Compound; Space group; Case; Functional; Volume [Å³/atom]
Mn₂LaGe₂N; Cmmm; (001)-plane biaxial strain: +1%; PET-OMat-S (machine-learned potential); 16.0
Ga₂Ag₂LaSr; P3̄m1; ε_[112̄0] = +2.4%, uniaxial; HSE12; 25.7